* (001)-oriented Zr6C3N2 surface in No. 12, top layer 2 N, then 3 Zr and, on the other side, top layer 3 Zr, then 3 C: r²SCAN averaged surface energy E_surf 2.63 J/m², mean direction-averaged surface stress (tensile positive) -0.9 N/m
* (110)-oriented Ni8N surface in No. 225, top layer Ni4N, then 4 Ni and, on the other side, top layer 4 Ni, then Ni4N: r²SCAN averaged surface energy E_surf 2.23 J/m², mean direction-averaged surface stress (tensile positive) 1.6 N/m
* (10-10)-oriented La6Ti3S14 surface in No. 143, top layer S, then S, La, TiS and LaS and, on the other side, top layer S, then S, La, TiS and S: r²SCAN averaged surface energy E_surf 0.60 J/m², mean direction-averaged surface stress (tensile positive) 0.9 N/m
* (001)-oriented D022 NbPd3 surface, top layer NbPd, then 2 Pd and, on the other side, top layer 2 Pd, then NbPd: r²SCAN averaged surface energy E_surf 2.18 J/m², mean direction-averaged surface stress (tensile positive) 2.0 N/m
* (10-11)-oriented ZnCr3(SO4)6 surface in No. 146, top layer O (out of SO), then Zn, O, S (out of SO) and O and, on the other side, top layer O (out of SO), then S (out of SO) and 2 O: r²SCAN averaged surface energy E_surf 0.65 J/m², mean direction-averaged surface stress (tensile positive) -0.3 N/m
* (001)-oriented BaPtAuAl5 surface in No. 44, top layer BaAl, then 2 Al and Pt and, on the other side, top layer 2 Al, then Au: r²SCAN averaged surface energy E_surf 1.06 J/m², mean direction-averaged surface stress (tensile positive) 0.1 N/m
* (001)-oriented HgIn4Te2Se surface in No. 10, top layer HgTe, then 2 In and, on the other side, top layer 2 In, then TeSe: r2SCAN+rVV10 averaged surface energy E_surf 0.50 J/m², mean direction-averaged surface stress (tensile positive) 0.4 N/m
* (101)-oriented BaAl2Ge2 surface in No. 62, top layer Ge, then Al and Ge: r²SCAN averaged surface energy E_surf 0.80 J/m², mean direction-averaged surface stress (tensile positive) 0.4 N/m
* PrFe4Sb12 in Im-3, (111) surface, ending in PrSb3 (out of PrSb6) over 3 Sb and, on the other side, ending in 3 Sb (out of PrSb6) over 3 Sb: r²SCAN averaged surface energy E_surf 0.84 J/m², mean direction-averaged surface stress (tensile positive) 0.2 N/m
* Fe3PtN in Pm-3m, (111) surface, ending in N over Fe3Pt and, on the other side, ending in Fe3Pt over N: r²SCAN averaged surface energy E_surf 2.00 J/m², mean direction-averaged surface stress (tensile positive) 2.4 N/m
* Sc3Si5 in Fdd2, (101) surface, ending in Si over 2 Si and, on the other side, ending in 2 Si over Sc: r²SCAN averaged surface energy E_surf 1.15 J/m², mean direction-averaged surface stress (tensile positive) 1.3 N/m
* (001)-oriented Y2Ir5B4 surface in No. 69, top layer 3 Ir, then YB2 and, on the other side, top layer YB2, then 2 Ir: r²SCAN averaged surface energy E_surf 2.43 J/m², mean direction-averaged surface stress (tensile positive) 2.8 N/m
* (001)-oriented HoIr2Si2 surface in No. 139, top layer Ho, then Si and, on the other side, top layer Si, then 2 Ir: r²SCAN averaged surface energy E_surf 1.72 J/m², mean direction-averaged surface stress (tensile positive) 0.1 N/m
* (10-1)-oriented C22H34Co2N2O20 surface in No. 2, top layer H, then CO and O and, on the other side, top layer CoO2, then H: r2SCAN+rVV10 averaged surface energy E_surf 0.54 J/m², energy of the lowest unoccupied surface state below the CBM 0.74 eV, mean direction-averaged surface stress (tensile positive) 0.1 N/m
* SmBCO (SmBCO), (010) surface plane, top layer Cu3O4, then Ba2SmO3 and, on the other side, top layer Ba2SmO3, then Cu3O4: r²SCAN averaged surface energy E_surf 1.11 J/m², mean direction-averaged surface stress (tensile positive) 2.3 N/m
* Ho3Ag4Sn4 in Immm, (001) surface, ending in HoSn2 over Ho and, on the other side, ending in Ho over 2 Ag: r²SCAN averaged surface energy E_surf 1.17 J/m², mean direction-averaged surface stress (tensile positive) 1.6 N/m
* (001)-oriented Mg9InBi2 surface in No. 123, top layer 2 Mg, then MgIn and, on the other side, top layer MgBi, then 2 Mg: r²SCAN averaged surface energy E_surf 0.53 J/m², mean direction-averaged surface stress (tensile positive) 1.2 N/m
* (100)-oriented Pu2C3-type yttrium sesquicarbide surface, top layer 4 C, then Y2C and, on the other side, top layer Y2C, then Y2C: r²SCAN averaged surface energy E_surf 1.34 J/m², mean direction-averaged surface stress (tensile positive) 0.7 N/m
* (11-20)-oriented Sc6IrSb2 surface in No. 189, top layer 2 Sc, then IrSb2 and, on the other side, top layer Sc, then 2 Sc: r²SCAN averaged surface energy E_surf 1.08 J/m², mean direction-averaged surface stress (tensile positive) 0.8 N/m
* (021)-oriented CrFe3Al2 surface in No. 65, top layer Fe, then Al and, on the other side, top layer Al, then Fe: r²SCAN averaged surface energy E_surf 2.40 J/m², mean direction-averaged surface stress (tensile positive) 0.9 N/m
* (101)-oriented BaSr3Bi2O surface in No. 107, top layer SrO, then Sr and, on the other side, top layer Ba, then Bi: r2SCAN+rVV10 averaged surface energy E_surf 0.77 J/m², mean direction-averaged surface stress (tensile positive) 0.4 N/m
* (110)-oriented Y3Ni6Ga2 surface in No. 229, top layer 2 Y, then 5 Ni and, on the other side, top layer Y2Ni2Ga2, then 2 Y: r²SCAN averaged surface energy E_surf 1.47 J/m², mean direction-averaged surface stress (tensile positive) 1.5 N/m
* (101)-oriented YB2C2 surface in No. 127, top layer Y, then BC and, on the other side, top layer BC, then BC: r²SCAN averaged surface energy E_surf 1.91 J/m², mean direction-averaged surface stress (tensile positive) 1.5 N/m
* Ca2PdO4 in Pbam, (010) surface, ending in Ca over O and, on the other side, ending in O over Pd: r²SCAN averaged surface energy E_surf 1.37 J/m², occupied surface-state level above the bulk VBM 0.23 eV, mean direction-averaged surface stress (tensile positive) -0.4 N/m
* Ga4Sb3As in P-43m, (210) surface, ending in Ga over 2 Sb and, on the other side, ending in Ga over SbAs: r2SCAN+rVV10 averaged surface energy E_surf 0.88 J/m², mean direction-averaged surface stress (tensile positive) 2.0 N/m
* (100)-oriented ordered SrAu2Ge1.5Si0.5 surface in No. 115, top layer SrAu2GeSi, then SrAu2Ge2 and, on the other side, top layer SrAu2Ge2, then SrAu2GeSi: r²SCAN averaged surface energy E_surf 0.81 J/m², mean direction-averaged surface stress (tensile positive) 1.8 N/m
* (100)-oriented Y2Cr2C3 surface in No. 12, top layer C, then Y and, on the other side, top layer Y, then Cr: r²SCAN averaged surface energy E_surf 2.07 J/m², mean direction-averaged surface stress (tensile positive) 0.4 N/m
* (33-1)-oriented MgBe2S3 surface in No. 9, top layer S, then MgBe2S: r²SCAN averaged surface energy E_surf 0.62 J/m², mean direction-averaged surface stress (tensile positive) 0.3 N/m
* Y3PdPt2In3 in P-62m, (11-20) surface, ending in 2 In over PdPt2 and, on the other side, ending in In over 2 Y: r²SCAN averaged surface energy E_surf 1.32 J/m², mean direction-averaged surface stress (tensile positive) 1.2 N/m
* (101)-oriented LaCoAl4 surface in No. 51, top layer La, then Al and, on the other side, top layer Al, then La: r²SCAN averaged surface energy E_surf 1.51 J/m², mean direction-averaged surface stress (tensile positive) 1.8 N/m
* La2Ir2O7 in Fd-3m, (110) surface, ending in 2 O over LaIr and, on the other side, ending in LaIrO3 over 2 O: r²SCAN averaged surface energy E_surf 1.22 J/m², mean direction-averaged surface stress (tensile positive) -0.9 N/m
* Y5Pt3 in P63/mcm, (0001) surface, ending in 2 Y over Y3Pt3 and, on the other side, ending in Y3Pt3 over 2 Y: r²SCAN averaged surface energy E_surf 0.96 J/m², mean direction-averaged surface stress (tensile positive) 1.2 N/m